DFT results

Compound, Space group, Case, Functional, Remark, Result, expt.
KAgMgSiO4, Pc, -, r2SCAN, -, total magnetic moment per atom 0.00 μB per atom, -
LuBi3O6, P-1, -, r2SCAN+U, -, average volume per atom 17.1 Å3/atom, -
ZnCrF7, Imma, -, HSE06, -, theoretical band gap E_g 2.08 eV, -
ThSiS4, I-42d, (310) surface, r2SCAN, -, surface energy 0.43 J/m2, -
α-molybdenum(VI) oxide, -, -, r2SCAN+rVV10, -, weighted surface energy of the Wulff shape 0.50 J/m2; fraction of the Wulff shape covered by the predominant {hkl} family 40 %; flatness of the equilibrium crystal shape 1.15; elongation of the crystal's equilibrium form 1.13; sphericity (Wulff construction) 0.90; 5 nm particle formation energy -1.996 eV per atom, -
Ti2Pd4Zn, I4/mmm, -, r2SCAN, -, average volume per atom 15.0 Å3/atom, -
BiO(NO3) (bismuthyl nitrate), P21/c, -, optB86b-vdW, -, mass per unit volume 5.81 g/cm^3; E_hull (compound itself excluded from the hull) 17 meV atom⁻¹, BiO(NO3) (phase not stated): density = 4.93 g/cm³ (298 K)
NaAg3Ge2O6, P63/mcm, -, r2SCAN, -, heat of formation -1.26 eV per atom, -
Cs4Hf5O12, P-3m1, (0001) surface, r2SCAN+rVV10, -, surface energy 0.34 J/m2, -
TiTa3S6, Pmma, -, r2SCAN+rVV10, the magnetic order is undecided, total magnetic moment per atom 0.00 μB per atom, -
Hf2Zr2WC5, P63/mmc, single copper impurity atom, PBEsol, -, dissolution energy of copper 2.46 eV; E_sol(Cu) at the solubility limit 2.46 eV; Cu impurity relaxation volume Ω_rel 10.5 Å^3; enthalpy of solution at saturation relative to that from the pure element 0.00 eV, -
Cd2Al6Te11, P1, -, r2SCAN+rVV10, -, modulus of rigidity (G) 18 GPa; elastic modulus (E) 46 GPa, -
Zn4Be3H4Te5, P1, -, r2SCAN+rVV10, -, heat of formation -0.34 eV per atom, -
CuCd2(BF4)2F6, P-1, -, HSEsol, -, theoretical E_g^dir 2.01 eV; bandgap calculated with spin–orbit coupling (SOC) 1.98 eV; mass per unit volume 3.79 g/cm^3; E_hull (compound itself excluded from the hull) 69 meV atom⁻¹, -
MgZr2Cu2, P4/mbm, (210) face, r2SCAN, -, surface energy 1.73 J/m2, -
Se5S, C2, (100) face, r2SCAN+rVV10, -, surface energy 0.17 J/m2, -
MnGa3, P42/mnm, -, r2SCAN, -, total magnetic moment per atom 0.00 μB per atom, -
Sc4Ge5Cl, Cmcm, -, r2SCAN+rVV10, -, heat of formation -0.96 eV per atom, -
La12OCl34, Pm, -, r2SCAN, -, heat of formation -2.81 eV per atom, -
karrooite (MgTi2O5), Cmcm, "ion: Cu, by: interstitial, directions: 1", a learned potential (on structures that it relaxed and DFT didn't), -, MLFF-predicted migration energy E_m of Cu_i along the easiest route 0.92 eV, -
Li3GaF6 (lithium hexafluorogallate), Ia-3, -, r2SCAN+rVV10, -, mass per unit volume 3.44 g/cm^3; E_hull (compound itself excluded from the hull) 14 meV atom⁻¹; cohesive energy per atom 4.43 eV per atom, -
half-Heusler TiIrSb, -, -, r2SCAN, -, modulus of rigidity (G) 71 GPa; elastic modulus (E) 188 GPa, -
calcite-type InBO3, R-3c, O vacancy, "r2SCAN, against HSE06's band edges", -, "donor energy level below the bottom of the conduction band 1.94 eV; min(E_T − E_V, E_C − E_T) for the deepest defect level 1.94 eV", -
LiHf2ZrOs2Ir3Al2Si, Imm2, -, r2SCAN, -, mass per unit volume 13.57 g/cm^3; cohesive energy per atom 6.61 eV per atom, -